First-principles data

Si-I, point defect Co_i, charge +1, spin 1, about Td symmetry, nucleus: Si with 4 Si at 2.36 to 2.39 Å and 1 Co at 2.74 Å, 2.74 Å from the atom with the most spin, mean of 6 alike
functional: r²SCAN on HSE06 geometries
remark: the isotropic part lacks core polarization
²⁹Si isotropic hyperfine coupling constant: -7.21 MHz
axial component b of the ²⁹Si hyperfine tensor (A∥ = a + 2b): -1.17 MHz

Gd-doped layered hexagonal GaN (16.7% of cation sites, layers held flat), in-plane cell vectors of the wurtzite phase's (0001) plane scaled by +3% biaxial strain, one special quasi-random Ga40Gd8N48 cell
functional: r²SCAN+rVV10
remark: not checked against measurements
unit-cell edge length a: 3.389 angstrom
c-axis lattice constant: 4.883 angstrom

bare TiN(100), reaction Hf(OiPr)4 → Hf(OiPr)3* + OiPr* (Hf(OiPr)4 = tetraisopropoxohafnium), 1.78 nm² cell
functional: optB88-vdW//r²SCAN+rVV10
remark: r2SCAN+rVV10 missed its lab check on barriers
E_TS − E_IS, with the adsorbed state as initial state (IS): 1.89 eV
E_TS − E(separated reactants): -1.96 eV

the gas-phase reaction ScCp2H → ScCp2 + H
functional: PBE0-D3(BJ)
initial-state Sc-H bond length for the ligand that is lost: 1.828 angstrom
Σ(Wiberg-Mayer bond orders) to the leaving ligand: 0.76
k_rel (relaxed force constant) of the bond undergoing dissociation: 129 N/m
Bader charge of the leaving ligand in the reactant: -0.61 e
D_e to unrelaxed fragments: 297 kJ/mol

WSi2 (#139)
functional: PBEsol + defect scattering theory
remark: not checked against measurements; this defect holds the excess only below a site fraction of about 2e-05 at 400 °C; only the initial slope, as a whole at.% may add far less; may not be converged with the cell's size
off-stoichiometry residual resistivity coefficient per at.% W excess, for W-rich material with V_Si vacancies at low defect concentration: 348 μΩ cm

Sb–Tl pair (neutral atoms, isolated), lowest electronic state found, head-on collision, vs. center-of-mass energy
functional: scalar-relativistic LDA
remark: not checked against measurements
internuclear separation at closest approach for E = 300 eV: 1.034 angstrom
internuclear separation at closest approach for E = 1000 eV: 0.775 angstrom
internuclear separation at closest approach for E = 3000 eV: 0.570 angstrom

the gas-phase dissociative ionization e⁻ + MoH2Cl2 → MoHCl2⁺ + H + 2 e⁻
functional: r²SCAN-D4//ωB97X-D3(BJ)
remark: not checked against measurements
thermodynamic threshold energy at 0 K: 11.21 eV

SiC (P63mc), Se on Si's site at the single Shockley stacking fault (3,1) on (0001), 4H polytype, Zhdanov numbers counted towards the Si face, charge 0
functional: PBEsol on rescaled r²SCAN geometries (VASP)
remark: not checked against measurements; a lower structure may be missing
ΔE_seg = E(site nearest fault plane) − E(bulk cubic site): 0.213 eV
ΔE_seg (most stable site near the fault vs. bulk cubic site, < 0 if bound): -0.068 eV

OOH adsorbed on Ru(0001)
functional: rev-vdW-DF2
remark: a bond is so stretched that an adsorbate may be little more than its pieces; some starts fell apart, so it may be short-lived
adsorbate net charge from Bader charge analysis: -0.75 e
ΔWF on adsorption, 1.02 nm² per adsorbate: 0.17 eV
maximum harmonic vibrational wavenumber of the adsorbate: 3612 cm-1

freestanding (110)-oriented ZrO2 thin film 8 cation layers thick, cut from the ferroelectric orthorhombic Pca2_1 phase, 2 × 1 surface unit cell, both faces bare, polar direction [001]
functional: r²SCAN+rVV10
remark: the same calculation in HSE06 missed its lab check; the k-mesh can miss a band edge
ionization energy from the bulk VBM averaged over both surfaces: 6.11 eV

MoI2* on Mo(321)
functional: RPBE//rev-vdW-DF2
remark: the same calculation in rev-vdW-DF2 missed its lab check; some starts fell apart, so it may be short-lived
E_form (ref. Mo(s), HI(g), H2(g)): -4.01 eV

initially bare a-HfO2 after replacement of 0.8 O/nm² with Cl (2 Cl per O replaced), reaction O(surface) + Cl2(g) → 2 Cl(surface) + 1/2 O2(g), surface area of 1.20 nm² per cell
functional: HSE06//r²SCAN+rVV10
remark: not checked against measurements; one patch of a glass that a learned potential made
mean reaction energy between zero coverage and this coverage: -1.89 eV